Crystal & Symmetry & System & Functional & Theoretical bandgap [eV] \\
\hline
MgHg4S4Se & Imm2 & - & r²SCAN & 0.20 \\
WMoRu$_{6}$ & P$\bar{3}$m1 & - & r2SCAN+SOC & 0.00 \\
Ta$_{3}$MoN$_{4}$(110) surface & P2/m & 5.0 Å thick layer & HSE & 0.00 \\
IrGe2 & Fm-3m & (110) surface, 4.2 Å film & GGA-PBEsol & 0.00 \\
Rb2ZnAsH & P21/m & - & r2SCAN+SOC & 1.92 \\
TaNbMo$_{2}$Se$_{8}$ & Cm & - & r2SCAN+D3(BJ) & 0.00 \\
NbCoSi & P4/nmm & - & vdW-DF-cx & 0.00 \\
Tl4Ga4S6TeSe & Cm & - & B1WC & 1.36 \\